[r²SCAN with HSE06 band edges] orthorhombic copper zinc silicon sulfide, antisite Zn on the Cu sublattice (ZnCu): N_unpaired (q = +1) = 0.00, N_unpaired (q = 0) = 1, N_unpaired (q = -1) = 0.00
[r²SCAN+rVV10 with HSE06 band edges] alpha-tin monosulfide in #62, Sn self-interstitial (Sn(i)): N_unpaired (q = +4) = 0.00, N_unpaired (q = +3) = 1, N_unpaired (q = +2) = 0.00, N_unpaired (q = 0) = 0.00, N_unpaired (q = -2) = 0.00
[r²SCAN+rVV10 with HSE06 band edges] C9H5N3 in P21/c, N vacancy, site 4e at 0.38 0.04 0.66: N_unpaired (q = +1) = 0.00, N_unpaired (q = 0) = 1, N_unpaired (q = -1) = 0.00
[r²SCAN+rVV10 with HSE06 band edges] tetragonal SnZnCuAgSe4 in #82, Sb-for-Sn substitution (SbSn): N_unpaired (q = +1) = 0.00, N_unpaired (q = 0) = 1
[r²SCAN with HSE06 band edges] orthorhombic HgMg3S4 in #31, Co-for-Mg substitution (CoMg), site 2a at 0 0.17 0: N_unpaired (q = +2) = 5, N_unpaired (q = +1) = 4, N_unpaired (q = 0) = 3, N_unpaired (q = -1) = 2
[r²SCAN with HSE06 band edges] monoclinic SnPt2Ti2Si in #6, Ti monovacancy (VTi), site 1b at 0.63 0.5 0.88: N_unpaired (q = +2) = 0.00, N_unpaired (q = +1) = 1, N_unpaired (q = -2) = 2, N_unpaired (q = -3) = 1, N_unpaired (q = -4) = 0.00
[r²SCAN with HSE06 band edges] monoclinic SnZnLi2Se4 in #7, Sn monovacancy (VSn): N_unpaired (q = +2) = 0.00, N_unpaired (q = +1) = 1, N_unpaired (q = 0) = 0.00, N_unpaired (q = -2) = 0.00, N_unpaired (q = -3) = 1
[r²SCAN with HSE06 band edges] monoclinic Au2MgF8 in #14, O-for-F substitution (OF), site 4e at 0.07 0.1 0.19: N_unpaired (q = +1) = 0.00, N_unpaired (q = 0) = 1, N_unpaired (q = -1) = 0.00